Relaxed structures from a DFT study of these cases:
- an As vacancy with added 2 H near the interface of Al2O3 on As-terminated In0.5Ga0.5As(001)
- an As vacancy near the interface of Al2O3 on As-terminated In0.5Ga0.5As(001)

They can include metastable forms and reference structures, such as a clean host or a free molecule. Learned potentials proposed many of the starting structures, and made any amorphous part.

A periodic cell (Al58As55Ga24H6In24O81, charge +3), relaxed in r2SCAN:
248
Lattice="11.849 0 0 0 11.7451 0 -0.5169 -0.4714 31.2563" pbc="T T T"
As 7.944 2.148 0.191
As 4.144 4.77 0.242
As 0.844 0.721 0.279
As 8.094 7.835 0.281
H 5.262 5.794 0.377
As 10.676 4.974 0.499
As 0.715 6.632 0.624
As 9.603 9.786 0.636
As 3.43 9.376 0.656
In 11.808 2.824 1.574
In 5.769 8.807 1.584
Ga 2.626 11.504 1.633
In 5.736 2.976 1.708
Ga 8.534 0.082 1.766
Ga 8.992 6.036 1.917
Ga 2.659 5.789 1.972
In 11.673 8.727 1.961
As 4.098 1.353 3.022
As 10.088 1.47 3.125
As 7.393 4.476 3.129
As 4.214 7.264 3.229
As 7.262 10.246 3.22
As 1.433 4.166 3.317
As 1.412 10.206 3.37
As 10.124 7.376 3.565
Ga 8.699 2.901 4.6
In 5.665 -0.013 4.652
In 11.596 -0.033 4.693
Ga 2.859 2.778 4.696
In 5.739 5.778 4.721
Ga 2.828 8.698 4.718
In 11.733 5.71 4.779
Ga 8.648 8.838 4.808
As 7.339 1.422 6.097
As 1.436 1.365 6.165
As 4.183 4.259 6.178
As 10.042 4.297 6.175
As 1.471 7.236 6.189
As 7.303 7.291 6.194
As 4.156 10.213 6.17
As 10.06 10.262 6.224
Ga 2.786 -0.102 7.632
Ga 8.697 -0.012 7.616
In 11.688 2.854 7.622
Ga 2.817 5.752 7.611
Ga 8.701 5.818 7.61
In 11.692 8.728 7.612
In 5.783 2.834 7.65
In 5.74 8.762 7.672
As 4.17 1.356 9.109
As 10.079 1.403 9.103
As 1.438 4.329 9.098
As 7.351 4.351 9.1
As 4.157 7.219 9.087
As 10.08 7.27 9.088
As 1.442 10.18 9.111
As 7.382 10.236 9.098
In -0.146 -0.063 10.542
Ga 2.797 2.837 10.527
Ga 8.729 2.895 10.528
In 11.67 5.795 10.544
Ga 2.803 8.67 10.53
In 5.807 -0.069 10.579
In 5.733 5.778 10.581
Ga 8.745 8.765 10.552
As 1.427 1.427 12.023
As 7.379 1.472 12.046
As 10.101 4.297 12.03
As 1.402 7.253 12.037
As 7.36 7.266 12.005
As 4.255 10.087 11.959
As 10.133 10.227 12.045
As 4.152 4.265 12.055
Ga 2.894 -0.127 13.251
Ga 8.822 0.054 13.438
Ga 2.694 5.688 13.436
Ga 8.713 5.781 13.408
In -0.14 8.754 13.538
In -0.172 2.88 13.56
In 5.762 2.856 13.588
In 5.82 8.688 13.559
As 1.59 10.297 14.82
As 4.117 1.241 14.869
As 4.089 7.103 14.873
As 10.027 7.217 14.905
As 7.52 10.312 14.861
As 7.421 4.369 15.04
As 10.185 1.371 15.129
As 1.413 4.297 15.11
Ga 2.941 8.794 16.206
In 5.755 -0.195 16.311
Ga 2.361 2.26 16.337
Ga 9.017 8.976 16.303
In 5.7 5.767 16.431
In 0.304 0.124 16.504
Ga 8.76 2.879 16.486
In -0.259 5.837 16.459
As 0.877 8.03 17.474
As 6.727 8.016 17.473
As 4.35 3.506 17.558
As 4.759 9.522 17.785
As 7.344 1.425 17.937
As 10.946 9.707 17.886
H 8.36 0.3 17.974
As 10.037 4.499 18.223
H 4.435 -0.283 18.947
H 1.247 7.764 18.924
Al 3.032 4.04 19.401
Al 4.782 2.046 19.504
O 4.691 0.229 19.757
Al -0.15 3.757 19.844
O 1.423 4.648 19.833
O 6.863 5.879 19.804
O 9.656 11.377 19.827
O 0.189 1.941 19.86
Al 8.635 5.663 19.887
Al 6.93 7.807 19.865
O 3.072 2.358 20.17
O 6.974 9.566 20.217
Al 10.583 0.948 20.343
O 8.782 7.43 20.352
Al 7.554 1.743 20.549
O 9.336 2.178 20.624
O 3.795 5.233 20.558
Al 8.356 10.615 20.604
Al 5.711 10.749 20.645
O 5.983 2.659 20.684
Al 1.666 1.479 20.773
Al 5.465 5.755 20.867
O 7.115 0.092 21.047
O 1.621 -0.303 21.104
Al 2.11 5.901 21.065
O 5.461 7.523 21.111
H 2.452 10.948 21.068
O 2.577 7.612 21.401
O 8.775 4.876 21.507
O 11.206 3.85 21.62
O 0.323 6.477 21.564
Al 9.774 8.16 21.646
O 11.416 8.966 21.778
O 11.26 0.508 21.977
Al 9.401 3.291 22.022
Al 4.128 8.319 22.001
O 9.018 9.749 21.989
O 4.61 10.132 21.952
O 6.248 5.047 22.336
Al 0.998 7.993 22.327
Al 0.361 10.57 22.336
O 1.446 2.239 22.38
O 7.746 2.424 22.442
Al 6.019 3.243 22.423
O 1.935 4.868 22.573
Al 0.144 5.109 22.625
O 4.316 2.86 22.804
Al 7.925 5.731 22.833
Al 2.685 3.357 22.983
O 9.087 7.131 23.003
O 1.72 9.571 23.009
Al -0.185 1.873 23.062
Al 9.505 10.395 23.53
O 10.195 2.785 23.619
Al 4.697 10.997 23.619
O 5.848 0.732 23.69
O 3.999 7.742 23.689
O 11.18 10.658 23.9
O 8.387 -0.096 24.027
Al 7.443 1.461 23.993
O 1.082 7.409 24.031
O 3.493 0.547 24.213
O 8.395 4.702 24.24
O 6.27 3.103 24.293
O 11.418 5.135 24.318
Al 4.644 1.93 24.42
O 6.924 6.675 24.429
O 5.989 9.974 24.372
O 0.427 1.338 24.621
Al 2.397 8.681 24.553
Al 8.609 7.499 24.727
O 8.765 9.252 24.675
O 2.744 3.295 24.771
Al 5.154 7.042 24.817
O 3.652 9.973 24.842
Al 9.984 4.163 24.883
Al 6.651 4.732 25.018
Al 7.51 10.427 25.044
O 4.878 5.317 25.185
Al -0.1 -0.208 25.31
Al 0.635 6.281 25.328
Al 1.485 2.323 25.643
Al 2.985 -0.301 25.755
O 7.833 1.608 25.797
Al 3.397 4.594 25.899
O 1.308 10.725 25.898
O 2.223 5.837 25.969
O 9.499 6.867 26.015
Al 5.173 9.751 26.018
O 4.842 2.112 26.218
O 5.161 7.993 26.3
O 2.121 8.406 26.298
O 10.453 0.266 26.42
O 2.436 1.198 26.548
O 9.751 3.447 26.459
O 0.634 3.444 26.552
O 6.942 10.124 26.643
Al 9.408 1.696 26.671
Al 6.493 2.425 26.69
O 6.794 4.194 26.681
O 0.137 6.825 26.921
O 4.386 11.087 26.887
O 11.04 9.321 27.221
Al 1.041 9.545 27.334
Al 10.382 7.626 27.353
O 3.341 3.847 27.524
Al 1.968 6.956 27.532
Al 3.443 2.052 27.726
Al 10.621 10.92 27.928
Al 5.08 7.589 28.069
Al 0.963 3.625 28.236
O 3.709 6.497 28.227
O 6.839 2.011 28.334
Al 6.685 4.902 28.31
O 8.503 8.411 28.269
Al 7.674 9.951 28.258
O 9.309 1.949 28.421
Al 9.602 3.725 28.353
O 6.511 6.635 28.445
O 0.451 11.145 28.367
O 8.989 11.149 28.534
O 1.694 8.468 28.658
Al 4.728 11.187 28.675
O 1.834 2.146 28.824
O 8.375 4.931 28.788
O 1.537 5.318 28.783
O 4.622 9.147 28.76
O 11.217 4.091 28.876
O 10.28 6.76 28.936
O 4.472 1.312 28.952
Al 3.519 4.903 29.043
O 6.533 11.112 29.033
O 5.364 4.096 29.145
Al 7.913 0.789 29.177
Al 8.399 6.859 29.177
O 2.948 11.046 29.211
Al 1.508 0.429 29.439
Al -0.23 5.723 29.554
Al 2.982 9.283 29.602
Al 5.691 2.383 29.692
H 9.546 9.507 30.467

A periodic cell (Al58As55Ga24H6In24O81, charge +1), relaxed in r2SCAN:
248
Lattice="11.849 0 0 0 11.7451 0 -0.5169 -0.4714 31.2563" pbc="T T T"
As 7.941 2.155 0.158
As 4.145 4.774 0.217
As 0.862 0.739 0.252
As 8.087 7.823 0.26
H 5.261 5.795 0.382
As 10.636 4.931 0.474
As 0.671 6.592 0.599
As 3.416 9.374 0.636
As 9.586 9.777 0.635
In 11.784 2.808 1.585
In 5.743 8.792 1.596
Ga 2.609 11.495 1.636
In 5.721 2.966 1.696
Ga 8.517 0.07 1.766
Ga 8.972 6.012 1.907
Ga 2.635 5.774 1.951
In 11.653 8.698 1.957
As 4.079 1.346 3.026
As 10.061 1.453 3.137
As 7.365 4.464 3.136
As 4.178 7.248 3.234
As 7.237 10.238 3.224
As 1.411 4.162 3.318
As 1.379 10.194 3.369
As 10.096 7.355 3.562
Ga 8.667 2.887 4.625
In 11.561 -0.055 4.725
In 5.634 -0.028 4.673
Ga 2.827 2.77 4.712
In 5.7 5.76 4.742
Ga 2.791 8.687 4.74
In 11.703 5.695 4.801
Ga 8.618 8.815 4.823
As 7.3 1.411 6.121
As 1.397 1.365 6.179
As 4.145 4.247 6.206
As 10.01 4.284 6.197
As 1.43 7.226 6.214
As 7.261 7.28 6.212
As 4.117 10.204 6.192
As 10.013 10.239 6.25
Ga 8.658 5.804 7.648
Ga 2.74 -0.103 7.665
Ga 8.645 -0.035 7.662
In 5.738 2.813 7.697
In 11.653 2.845 7.672
Ga 2.771 5.741 7.66
In 5.698 8.749 7.715
In 11.646 8.71 7.665
As 10.043 1.375 9.128
As 7.309 4.337 9.133
As 4.105 7.218 9.13
As 10.027 7.252 9.134
As 1.393 10.184 9.137
As 4.116 1.346 9.154
As 1.392 4.326 9.154
As 7.312 10.234 9.157
In 11.652 -0.083 10.61
Ga 2.747 2.824 10.607
Ga 8.684 2.859 10.566
In 5.677 5.759 10.627
In 11.621 5.795 10.63
Ga 2.744 8.679 10.59
Ga 8.691 8.757 10.615
In 5.713 -0.091 10.677
As 7.285 7.262 12.044
As 1.382 1.391 12.093
As 7.319 1.457 12.082
As 10.072 4.236 12.067
As 4.095 4.275 12.119
As 1.329 7.31 12.097
As 4.136 10.091 12.078
As 10.081 10.212 12.11
Ga 8.669 5.746 13.398
Ga 2.772 -0.152 13.465
Ga 8.763 0.052 13.505
Ga 2.612 5.726 13.49
In 5.739 8.676 13.638
In -0.209 2.817 13.66
In 5.696 2.823 13.651
In -0.159 8.826 13.687
As 9.967 7.182 14.88
As 7.478 10.26 14.921
As 4.05 1.267 14.988
As 7.36 4.396 15.034
As 3.993 7.136 14.977
As 1.421 4.267 15.125
As 10.158 1.274 15.209
As 1.388 10.44 15.155
In 5.712 -0.216 16.341
Ga 8.714 2.858 16.42
In 11.536 5.76 16.386
Ga 2.788 8.806 16.35
Ga 8.871 8.794 16.396
In 5.651 5.767 16.496
Ga 2.317 2.289 16.62
In -0.06 0.067 17.198
As 6.635 7.983 17.523
As 4.441 3.605 17.573
As 0.746 7.869 17.575
H 8.339 0.295 17.929
As 7.321 1.419 17.903
As 4.722 9.543 17.912
As 10.659 9.345 18.06
As 10.032 4.451 18.197
H 4.19 -0.076 18.975
H 1.12 7.464 18.99
Al 3.058 4.095 19.366
Al 4.845 2.138 19.501
O 4.63 0.329 19.748
Al -0.103 3.804 19.813
O 1.455 4.723 19.802
Al 8.648 5.617 19.844
O 6.876 5.835 19.804
O 9.59 11.363 19.838
O 0.289 2.053 19.894
Al 6.954 7.763 19.887
Al 10.684 0.908 20.096
O 3.142 2.456 20.188
O 6.982 9.51 20.224
O 8.767 7.365 20.375
Al 5.646 10.691 20.436
Al 7.613 1.687 20.471
O 9.399 2.132 20.553
O 3.817 5.253 20.576
Al 8.316 10.59 20.616
Al 1.748 1.518 20.738
O 6.077 2.685 20.668
Al 5.493 5.729 20.875
O 7.042 0.066 20.953
Al 2.135 5.932 21.047
O 1.743 -0.267 21.093
O 5.492 7.491 21.133
H 2.585 11.001 21.107
O 2.594 7.637 21.389
O 8.816 4.823 21.463
O 11.248 3.866 21.603
O 0.338 6.501 21.567
Al 9.82 8.161 21.577
O 11.45 8.996 21.75
O 11.339 0.498 21.859
Al 9.461 3.237 21.944
O 4.612 10.137 21.882
Al 4.156 8.327 21.967
O 9.022 9.716 21.978
Al 1.016 8.019 22.312
Al 0.411 10.613 22.263
O 1.521 2.251 22.365
O 7.815 2.384 22.421
Al 6.11 3.231 22.399
O 6.312 5.042 22.352
O 1.969 4.892 22.556
Al 0.178 5.116 22.604
O 4.393 2.882 22.792
Al 8.012 5.716 22.77
Al 2.751 3.382 22.929
Al -0.132 1.864 22.96
O 9.161 7.115 22.977
O 1.743 9.593 22.992
Al 9.559 10.378 23.488
Al 4.747 11.003 23.54
O 10.242 2.764 23.568
O 5.908 0.726 23.688
O 4.024 7.76 23.67
O 11.221 10.693 23.851
O 8.436 -0.115 23.997
Al 7.511 1.445 23.963
O 1.108 7.432 24.021
O 3.545 0.564 24.162
O 8.45 4.722 24.214
O 6.343 3.098 24.285
O -0.389 5.134 24.303
O 6.023 9.954 24.313
Al 4.705 1.935 24.381
O 6.968 6.695 24.432
Al 2.435 8.7 24.513
O 0.463 1.362 24.559
O 2.784 3.328 24.728
Al 8.663 7.486 24.688
O 8.819 9.242 24.651
Al 10.03 4.135 24.821
Al 5.198 7.066 24.784
O 3.69 9.997 24.797
Al 6.698 4.763 24.96
Al 7.547 10.404 24.983
O 4.916 5.337 25.145
Al -0.058 -0.177 25.253
Al 0.669 6.287 25.301
Al 1.521 2.349 25.575
Al 3.023 -0.277 25.697
O 7.892 1.608 25.77
Al 3.436 4.615 25.852
O 2.265 5.862 25.946
O 1.343 10.755 25.867
O 9.544 6.891 26.002
Al 5.199 9.773 25.961
O 4.883 2.127 26.185
O 5.183 8.019 26.273
O 2.167 8.439 26.269
O 10.514 0.289 26.392
O 9.799 3.456 26.418
O 2.473 1.226 26.49
O 0.68 3.456 26.517
Al 9.459 1.708 26.64
Al 6.544 2.455 26.623
O 6.832 4.225 26.635
O 6.97 10.144 26.589
O 0.187 6.84 26.903
O 4.409 11.096 26.852
O 11.084 9.338 27.201
Al 10.435 7.644 27.322
Al 1.087 9.576 27.3
O 3.384 3.871 27.484
Al 2.019 6.992 27.489
Al 3.489 2.073 27.663
Al 10.665 10.943 27.892
Al 5.115 7.618 28.039
Al 1.002 3.639 28.199
O 3.745 6.524 28.206
Al 7.705 9.984 28.204
O 6.877 2.05 28.282
Al 9.639 3.751 28.308
Al 6.719 4.923 28.263
O 8.522 8.445 28.259
O 0.494 11.164 28.346
O 9.349 1.974 28.391
O 6.544 6.657 28.407
O 9.025 11.177 28.486
O 1.737 8.495 28.627
Al 4.759 11.208 28.634
O 8.411 4.957 28.741
O 4.658 9.169 28.75
O 1.874 2.161 28.785
O 11.253 4.12 28.838
O 1.579 5.33 28.758
O 4.508 1.336 28.902
O 10.315 6.788 28.908
Al 3.555 4.922 29.007
O 6.567 11.145 28.98
Al 7.945 0.822 29.13
O 5.398 4.128 29.116
Al 8.425 6.883 29.143
O 2.989 11.071 29.201
Al 1.548 0.453 29.415
Al -0.178 5.753 29.499
Al 5.726 2.407 29.641
Al 3.017 9.306 29.587
H 9.523 9.519 30.467

A periodic cell (Al58As55Ga24H6In24O81, charge +1), relaxed in r2SCAN:
248
Lattice="11.849 0 0 0 11.7451 0 -0.5169 -0.4714 31.2563" pbc="T T T"
As 7.94 2.153 0.169
As 4.141 4.756 0.22
As 0.859 0.713 0.272
As 8.094 7.806 0.28
H 5.256 5.778 0.382
As 10.643 4.913 0.483
As 0.677 6.574 0.607
As 3.426 9.351 0.643
As 9.598 9.76 0.64
In 11.797 2.792 1.588
In 5.76 8.775 1.59
Ga 2.623 11.473 1.635
In 5.729 2.949 1.692
Ga 8.528 0.056 1.763
Ga 8.984 5.99 1.916
Ga 2.645 5.754 1.956
In 11.666 8.679 1.958
As 4.099 1.319 3.02
As 10.078 1.431 3.133
As 7.38 4.438 3.132
As 4.2 7.226 3.227
As 7.257 10.214 3.222
As 1.43 4.135 3.32
As 1.401 10.166 3.364
As 10.119 7.331 3.563
Ga 8.688 2.862 4.615
In 5.658 -0.05 4.667
Ga 2.854 2.739 4.702
In 5.727 5.739 4.73
Ga 2.817 8.662 4.728
In 11.588 11.666 4.707
In 11.727 5.672 4.797
Ga 8.644 8.791 4.816
As 7.333 1.38 6.111
As 1.434 1.321 6.168
As 4.183 4.211 6.185
As 10.039 4.251 6.185
As 1.468 7.196 6.202
As 7.3 7.244 6.2
As 4.147 10.172 6.179
As 10.057 10.209 6.233
Ga 8.691 -0.068 7.635
In 11.685 2.803 7.643
Ga 2.818 5.705 7.629
Ga 8.698 5.769 7.639
In 11.688 8.681 7.649
In 5.777 2.787 7.681
In 5.732 8.712 7.685
Ga 2.777 11.601 7.661
As 4.17 1.305 9.135
As 10.08 1.341 9.109
As 1.441 4.278 9.104
As 7.347 4.302 9.125
As 4.164 7.164 9.098
As 10.079 7.215 9.115
As 1.439 10.133 9.14
As 7.373 10.179 9.106
In -0.166 -0.123 10.59
In 5.802 -0.138 10.617
Ga 2.798 2.797 10.565
Ga 8.727 2.823 10.55
In -0.161 5.741 10.579
In 5.734 5.734 10.629
Ga 2.818 8.616 10.563
Ga 8.725 8.706 10.588
As 1.435 1.364 12.037
As 10.112 4.225 12.025
As 4.271 10.009 12.002
As 7.377 1.398 12.062
As 4.146 4.23 12.093
As 1.428 7.202 12.056
As 7.348 7.223 12.054
As 10.088 10.175 12.074
Ga 2.899 -0.196 13.289
Ga 8.724 5.701 13.419
Ga 8.756 -0.037 13.53
Ga 2.736 5.686 13.526
In -0.151 8.698 13.529
In -0.167 2.811 13.582
In 5.744 2.771 13.604
In 5.83 8.641 13.677
As 1.56 10.221 14.811
As 4.148 1.143 14.899
As 10.066 7.137 14.87
As 7.428 4.267 15.001
As 4.14 7.047 15.016
As 7.506 10.232 15.017
As 10.203 1.292 15.14
As 1.426 4.228 15.114
Ga 2.899 8.761 16.267
Ga 2.415 2.207 16.358
Ga 9.002 8.732 16.427
In 0.341 0.051 16.542
Ga 8.755 2.799 16.466
In -0.268 5.749 16.45
In 5.865 5.702 16.541
In 5.676 11.428 16.497
As 6.86 7.94 17.421
As 0.852 7.927 17.474
As 4.385 3.439 17.598
As 7.356 1.359 17.935
As 10.959 9.614 17.913
H 8.41 0.271 17.951
As 4.133 9.928 18.056
H 2.998 10.968 18.146
As 10.016 4.451 18.208
H 1.27 7.651 18.91
Al 3.028 4.087 19.372
Al 4.708 2.008 19.647
Al -0.144 3.754 19.818
O 1.405 4.698 19.795
Al 8.607 5.695 19.823
O 6.841 5.88 19.824
Al 6.909 7.846 19.802
O 9.661 11.342 19.832
O 0.181 1.938 19.854
O 4.61 0.363 20.068
O 3.011 2.487 20.242
O 6.909 9.612 20.157
Al 10.57 0.932 20.328
O 8.77 7.437 20.358
Al 7.527 1.739 20.494
O 3.785 5.272 20.546
O 9.322 2.163 20.61
Al 8.309 10.619 20.581
Al 5.619 10.833 20.588
O 6.026 2.762 20.667
Al 1.672 1.475 20.751
H 2.403 10.954 20.847
Al 5.458 5.776 20.878
Al 2.099 5.923 21.044
O 1.59 -0.306 21.058
O 7.134 0.11 21.068
O 5.449 7.537 21.101
O 2.561 7.627 21.409
O 8.789 4.881 21.461
O 11.214 3.835 21.608
O 0.31 6.487 21.569
Al 9.764 8.175 21.625
O 11.405 8.978 21.779
O 11.244 0.508 21.974
Al 9.393 3.291 21.984
Al 4.128 8.345 21.98
O 8.985 9.747 21.973
O 4.623 10.108 21.979
Al 0.986 8.003 22.326
Al 0.365 10.582 22.309
O 1.444 2.212 22.381
Al 6.051 3.27 22.409
O 6.256 5.083 22.371
O 7.757 2.453 22.461
O 1.931 4.86 22.541
Al 0.145 5.102 22.603
O 4.346 2.877 22.801
Al 7.955 5.742 22.775
Al 2.696 3.344 22.921
Al -0.194 1.885 23.034
O 9.095 7.141 23
O 1.703 9.583 23.016
Al 9.503 10.397 23.498
O 10.188 2.799 23.602
Al 4.704 11.006 23.58
O 5.866 0.736 23.721
O 3.983 7.76 23.687
O 11.175 10.661 23.891
O 8.403 -0.089 24.028
Al 7.463 1.465 23.973
O 1.08 7.417 24.031
O 3.502 0.568 24.197
O 8.401 4.743 24.219
O 6.275 3.122 24.309
O 11.422 5.14 24.305
Al 4.662 1.943 24.4
O 5.989 9.977 24.369
O 6.918 6.71 24.463
Al 2.408 8.691 24.527
O 0.407 1.359 24.61
O 2.735 3.317 24.732
Al 8.605 7.505 24.714
O 8.769 9.259 24.664
Al 9.978 4.172 24.847
Al 5.15 7.074 24.808
O 3.649 9.995 24.836
Al 6.649 4.779 24.976
Al 7.513 10.433 25.024
O 4.869 5.346 25.17
Al -0.106 -0.193 25.284
Al 0.633 6.284 25.313
Al 1.486 2.342 25.605
Al 2.986 -0.278 25.727
O 7.854 1.633 25.78
Al 3.392 4.607 25.858
O 1.304 10.757 25.896
O 2.225 5.856 25.963
O 9.502 6.897 26.014
Al 5.168 9.78 25.997
O 4.841 2.136 26.211
O 5.147 8.024 26.299
O 2.122 8.431 26.282
O 10.463 0.285 26.416
O 9.762 3.474 26.437
O 2.436 1.223 26.524
O 0.647 3.459 26.535
Al 9.422 1.721 26.647
Al 6.505 2.47 26.635
O 6.946 10.151 26.631
O 6.8 4.239 26.65
O 0.146 6.836 26.916
O 4.379 11.107 26.882
O 11.047 9.34 27.221
Al 10.397 7.645 27.338
Al 1.049 9.572 27.317
O 3.343 3.871 27.498
Al 1.984 6.988 27.502
Al 3.464 2.074 27.682
Al 10.629 10.945 27.916
Al 5.085 7.618 28.059
Al 0.976 3.638 28.215
O 3.713 6.526 28.223
Al 7.675 9.983 28.242
O 6.844 2.049 28.292
Al 9.61 3.754 28.324
Al 6.691 4.93 28.278
O 8.496 8.443 28.283
O 9.317 1.977 28.401
O 6.515 6.662 28.435
O 0.457 11.165 28.368
O 8.996 11.174 28.526
O 1.704 8.493 28.643
Al 4.731 11.212 28.66
O 1.843 2.163 28.81
O 8.381 4.959 28.762
O 1.55 5.332 28.771
O 4.632 9.171 28.766
O 4.476 1.338 28.931
O 11.226 4.119 28.851
O 10.287 6.785 28.925
Al 3.525 4.922 29.016
O 6.536 11.147 29.015
Al 7.916 0.824 29.142
O 5.37 4.127 29.123
Al 8.4 6.879 29.163
O 2.959 11.068 29.221
Al 1.52 0.452 29.429
Al -0.204 5.751 29.509
Al 2.99 9.302 29.596
Al 5.701 2.41 29.655
H 9.539 9.485 30.47

A periodic cell (Al58As55Ga24H6In24O81, charge +1), relaxed in r2SCAN:
248
Lattice="11.849 0 0 0 11.7451 0 -0.5169 -0.4714 31.2563" pbc="T T T"
As 7.932 2.145 0.141
As 4.16 4.786 0.224
As 0.875 0.742 0.276
H 5.278 5.811 0.33
As 8.106 7.846 0.271
As 10.741 5.027 0.496
As 0.776 6.694 0.608
As 3.45 9.396 0.644
As 9.621 9.8 0.623
In -0.004 2.851 1.573
In 5.786 8.824 1.591
Ga 2.657 11.525 1.635
In 5.761 3.005 1.696
Ga 8.553 0.102 1.756
Ga 9.02 6.067 1.907
Ga 2.698 5.819 1.971
In 11.697 8.76 1.971
As 4.134 1.376 3.026
As 10.113 1.493 3.118
As 7.429 4.496 3.123
As 4.247 7.285 3.244
As 7.288 10.268 3.221
As 1.468 4.197 3.318
As 1.443 10.235 3.381
As 10.155 7.394 3.566
Ga 8.732 2.923 4.619
In 5.7 0.012 4.673
In 11.628 0.001 4.716
Ga 2.892 2.806 4.708
In 5.781 5.8 4.741
Ga 2.86 8.725 4.744
In 11.768 5.734 4.802
Ga 8.682 8.86 4.823
As 7.374 1.447 6.119
As 1.471 1.403 6.182
As 4.223 4.28 6.195
As 10.079 4.319 6.195
As 1.506 7.258 6.213
As 7.34 7.317 6.215
As 4.193 10.238 6.192
As 10.093 10.282 6.24
Ga 2.82 -0.068 7.664
Ga 8.736 0.008 7.655
In -0.122 2.884 7.67
In 5.816 2.854 7.694
Ga 2.855 5.772 7.652
Ga 8.74 5.843 7.652
In -0.123 8.75 7.658
In 5.78 8.788 7.714
As 10.128 1.414 9.134
As 1.477 4.357 9.146
As 7.391 4.373 9.132
As 4.194 7.245 9.121
As 10.121 7.288 9.135
As 1.476 10.218 9.135
As 7.42 10.263 9.141
As 4.207 1.374 9.152
In -0.108 -0.05 10.615
Ga 2.826 2.849 10.596
Ga 8.775 2.91 10.572
In -0.132 5.826 10.627
In 5.773 5.802 10.63
Ga 2.838 8.71 10.574
Ga 8.796 8.801 10.619
In 5.842 -0.05 10.655
As 7.402 7.295 12.042
As 4.285 10.102 12.029
As 1.466 1.428 12.098
As 7.436 1.486 12.086
As 4.178 4.301 12.097
As 10.165 4.281 12.077
As 1.425 7.346 12.09
As 10.162 10.268 12.129
Ga 2.924 -0.13 13.373
Ga 8.778 5.798 13.427
Ga 2.709 5.752 13.471
Ga 8.896 0.14 13.576
In 5.807 2.872 13.614
In 5.878 8.715 13.637
In -0.189 2.799 13.686
In -0.095 8.837 13.673
As 4.17 1.284 14.919
As 4.157 7.105 14.93
As 10.059 7.238 14.949
As 7.584 10.32 14.941
As 7.473 4.394 15.028
As 1.632 10.36 15.027
As 1.444 4.327 15.087
As 10.34 1.224 15.324
Ga 2.982 8.752 16.297
In 5.773 -0.196 16.358
Ga 2.425 2.366 16.419
Ga 8.819 2.827 16.378
In -0.236 5.812 16.461
In 5.784 5.766 16.477
Ga 9.066 8.953 16.451
In 1.24 -0.165 17.418
As 6.784 8.002 17.49
As 4.423 3.615 17.562
As 0.939 7.92 17.564
As 7.332 1.474 17.887
As 4.827 9.544 17.893
H 8.328 0.333 17.967
As 11.005 9.567 18.053
As 10.028 4.469 18.202
H 1.373 7.519 18.966
H 3.863 -0.066 19.212
Al 2.998 4.054 19.341
Al 4.775 2.087 19.468
O 4.59 0.298 19.767
O 0.12 1.92 19.822
Al -0.178 3.722 19.82
O 1.386 4.632 19.807
O 6.851 5.81 19.809
O 9.588 11.345 19.788
Al 8.628 5.605 19.859
Al 6.926 7.739 19.867
O 3.044 2.388 20.099
O 6.966 9.479 20.235
H 1.678 10.826 20.165
Al 10.537 0.899 20.311
Al 7.511 1.698 20.444
O 8.754 7.355 20.362
Al 5.601 10.648 20.414
Al 1.657 1.391 20.598
O 9.287 2.138 20.589
O 3.761 5.197 20.561
Al 8.29 10.583 20.577
O 5.987 2.678 20.652
O 7.01 0.053 20.897
Al 5.44 5.697 20.851
O 1.46 11.355 20.964
Al 2.078 5.857 21.052
O 5.432 7.457 21.093
O 2.542 7.567 21.395
O 8.788 4.819 21.491
O 11.214 3.736 21.646
O 0.293 6.422 21.566
Al 9.75 8.14 21.606
O 11.389 8.92 21.773
O 4.612 10.076 21.882
O 11.152 0.48 21.976
Al 9.357 3.216 22.002
Al 4.105 8.296 21.952
O 8.999 9.732 21.959
O 1.468 2.104 22.268
O 6.245 5.012 22.339
Al 0.968 7.951 22.313
Al 0.335 10.533 22.292
O 7.72 2.371 22.432
Al 6.024 3.204 22.396
O 1.903 4.781 22.541
Al 0.125 5.049 22.612
O 4.324 2.809 22.77
Al 7.93 5.7 22.786
Al 2.67 3.253 22.886
Al -0.198 1.882 22.955
O 9.074 7.103 22.984
O 1.679 9.534 23.004
Al 9.502 10.374 23.492
Al 4.685 10.955 23.522
O 10.15 2.742 23.61
O 5.846 0.685 23.691
O 3.971 7.723 23.658
O 11.172 10.619 23.88
O 8.374 -0.131 24.003
Al 7.437 1.421 23.969
O 1.067 7.361 24.015
O 3.483 0.518 24.159
O 8.373 4.691 24.219
O 6.254 3.072 24.287
O 11.394 5.095 24.304
O 5.963 9.918 24.317
Al 4.638 1.889 24.381
O 6.902 6.663 24.425
O 0.41 1.346 24.544
Al 2.381 8.651 24.509
O 8.756 9.224 24.642
O 2.719 3.267 24.702
Al 8.594 7.471 24.698
Al 9.954 4.12 24.838
Al 5.133 7.031 24.779
O 3.63 9.952 24.799
Al 6.625 4.727 24.967
Al 7.482 10.382 24.982
O 4.851 5.302 25.141
Al -0.105 -0.199 25.246
Al 0.613 6.24 25.304
Al 1.465 2.311 25.582
Al 2.969 -0.318 25.696
O 7.828 1.589 25.768
Al 3.37 4.565 25.832
O 1.286 10.73 25.877
O 2.206 5.815 25.95
O 9.48 6.86 26.003
Al 5.141 9.734 25.958
O 4.822 2.086 26.186
O 5.128 7.978 26.272
O 2.099 8.398 26.265
O 10.461 0.263 26.383
O 9.731 3.434 26.429
O 2.418 1.188 26.492
O 0.621 3.423 26.515
Al 9.4 1.678 26.631
Al 6.479 2.424 26.627
O 6.771 4.196 26.641
O 6.916 10.106 26.59
O 4.36 11.063 26.847
O 0.127 6.799 26.9
O 11.03 9.3 27.204
Al 10.382 7.603 27.329
Al 1.03 9.542 27.3
O 3.33 3.834 27.471
Al 1.953 6.952 27.494
Al 3.436 2.038 27.663
Al 10.609 10.909 27.88
Al 5.058 7.578 28.038
Al 0.94 3.603 28.199
O 3.682 6.49 28.208
Al 7.651 9.945 28.203
O 6.821 2.009 28.28
Al 9.577 3.713 28.301
Al 6.663 4.889 28.273
O 8.472 8.406 28.257
O 9.292 1.934 28.383
O 6.488 6.622 28.427
O 0.429 11.134 28.356
O 8.971 11.14 28.476
O 1.686 8.464 28.629
Al 4.709 11.173 28.628
O 4.609 9.134 28.74
O 1.822 2.129 28.78
O 11.19 4.067 28.838
O 8.353 4.915 28.762
O 1.522 5.274 28.775
O 4.454 1.299 28.906
O 10.261 6.743 28.916
Al 3.483 4.885 29
O 6.516 11.109 28.982
Al 7.894 0.784 29.121
O 5.341 4.082 29.108
Al 8.378 6.851 29.151
O 2.933 11.034 29.18
Al 1.5 0.421 29.407
Al 5.675 2.368 29.64
Al -0.271 5.684 29.563
Al 2.971 9.274 29.579
H 9.559 9.52 30.452
